At the ωB97M-V/SMD//B3LYP-D4 with no outer waters level, aqueous [TiO(C2H4NO2)(OH)3(H2O)]²⁻ (distorted octahedral, singlet, ligand bound by 1 amine N; ligand, in any protonation state: glycinate) shows a HOMO energy of -9.709 eV, a LUMO energy level (E_LUMO, potentially a diffuse state) of 0.899 eV, a solvation energy ΔE_solv in implicit solvent of -867.1 kJ/mol and a μ about the COM of 4.55 D.

At the scalar-relativistic PBE0 level, an isolated pair of neutral Li and Mo atoms (lowest electronic state found, relative to the separate atoms) (remark: not checked against measurements) shows an interaction energy ΔE_int at 0.1 Å of 8637.6 eV, an interaction energy ΔE_int at 0.125 Å of 5962.9 eV, an interaction energy ΔE_int at 0.15 Å of 4313.5 eV, an interaction energy ΔE_int at 0.2 Å of 2514.7 eV, an interaction energy ΔE_int at 0.25 Å of 1632.2 eV and an interaction energy ΔE_int at 0.3 Å of 1124.1 eV.

At the DD-PBE0 on HSE06 geometries level, interstitial Os in diamond cubic Si (Fd-3m) (charge 0, spin 1, about Td symmetry, nucleus: Si with 4 Si at 2.35 to 2.36 Å, 4.51 Å from the atom with the most spin, mean of 12 alike) shows a net spin within the atom's Voronoi cell of 0.016 electrons.

According to r2SCAN+rVV10, a free-standing (100) film of 4 cation layers cut from body-centred tetragonal (P42/mnm) AlN (indexed on a 5.3 × 5.3 × 3.1 Å cell, bare) (remark: not checked against measurements) has a surface energy (mean of both faces) of 1.9 J m⁻², an energy referenced to the bulk hexagonal wurtzite (P63mc) crystal of 562.6 meV per cation, an energy of the crystal that it was cut from relative to the bulk wurtzite (P63mc) phase of 71.5 meV per cation and a size of the vacuum-level shift from one face to the other of 0.00 eV.

At the r2SCAN level, B on Zn's site in ZnInGaO4 (R3m) shows a d_NN(B–O) at q = +1 of 1.55 angstrom and a boron displacement from the lattice site in the +1 charge state of 0.05 angstrom.

At the transition-state theory on r2SCAN+rVV10 level, one H2O molecule in F-doped silicon oxide (SiOF) with 7 at.% F (amorphous Si₃₆F₈O₆₈ model) (remark: not checked against measurements; the glass is a bond-switching model; may hold only below about 10^4 Pa; uncertain by an order of magnitude or more; a real film may be far more permeable; in some cells one of the path's saddles is unconfirmed, so the barrier may be too low) shows a log10 P (P in mol m⁻¹ s⁻¹ Pa⁻¹, dilute gas, 25 °C, median of 5 cells) of -14.8.

According to binary-encounter-Bethe (BEB) theory on Hartree-Fock orbitals with an ωB97M-V threshold, gaseous RhCp(PH3) (name: (cyclopentadienyl)(phosphine)rhodium) (remark: not checked against measurements; Hartree-Fock's electronic state may differ from DFT's; a ground state's spin is unsure) has a total cross section for ionization by electron impact at 8 eV of 0.378 Å², a total cross section for ionization by electron impact at 10 eV of 1.25 Å², a total cross section for ionization by electron impact at 12 eV of 2.48 Å², a total cross section for ionization by electron impact at 15 eV of 4.65 Å², a total cross section for ionization by electron impact at 20 eV of 9.18 Å² and a total cross section for ionization by electron impact at 30 eV of 15.5 Å².

At the rev-vdW-DF2//r2SCAN+rVV10 level, the etch step NF3(g) → F (on 2 Ru) + 2 F (each on 3 Ru) + N (on 1 Ru) (NF3 breaking its N-F bond) on bare ruthenium (0001) facet (1.01 nm² cell) (remark: not checked against measurements) shows a reactant adsorption energy before reaction (negative means binding) of -0.46 eV and a product energy with respect to the separated reactants of -6.64 eV.

According to LAK on r2SCAN geometries, an O atom (bonded to 4 Zn at 1.96 to 2.18 Å) in amorphous oxide of In and Zn in the atomic ratio 1:3 (defect-free, quenched sample 4) (remark: such values missed their lab check; a learned potential made the glass) has a ¹⁷O quadrupole coupling constant (C_Q) of 2.77 MHz.

At the r2SCAN+rVV10 level, anatase TiO₂ co-doped with 1 Sr substituting for Ti and 2 interstitial H per 8 formula units (lowest arrangement found, stress-free, space group P2) (remark: not checked against measurements) shows an effective CN of Sr atoms of 5.9, a largest deviation of Sr from its ideal lattice site of 0.16 angstrom, a largest deviation of O from its ideal lattice site of 1.00 angstrom, an average H bond length of 0.974 angstrom, a d_min of H bonds of 0.974 angstrom and an effective CN of H atoms of 1.

According to r2SCAN+rVV10, atomic N adsorbed on bare C54-TiSi2(001) (coverage 0.64 per nm²) (remark: not checked against measurements; the thin slab distorts; the surface is metastable, as it has a lower form) has an electronic adsorption energy ΔE_ads, exothermic negative of -6.68 eV and an adsorption energy E_ads, with ½ E(N₂) as the adsorbate reference of -1.88 eV.

At the HSE06 level, V_O with 2 Al replacing 2 adjacent Hf near the a-HfO₂/a-In₂O₃ interface (1.0 Å into the amorphous HfO2 from interface 1) (remark: one site in one model; this method missed its lab check) shows an isotropic HFCC (17O) of the atom with the largest spin population, charge state +1 of -55.4 MHz.